Calculated properties

Si-terminated NiSi2(111) slab with adsorbed cyclo[CH2CH2CH2CHCH]
functional: optB88-vdW//rev-vdW-DF2
remark: the same calculation in rev-vdW-DF2 missed its lab check
binding energy to the surface (negative if bound): -1.28 eV
formation energy relative to CH4(g) and H2(g): 3.52 eV

clean GaAs(110) surface, Si atom (in C3H9Si; bonded to 3 C, and to As of the surface) of the adsorbed product of the step SiMe3(NMe2) → SiMe3* + NMe2*, areal coverage of 0.74 per square nanometer
functional: HSE06 ΔSCF on r2SCAN+rVV10 geometries
remark: its lab check passed, but had no case like this; the product may have lower forms
Si 2p3/2 core-electron binding energy (CEBE) from the adsorbate-free substrate's vacuum level on a scale anchored to one measured line: 105.18 eV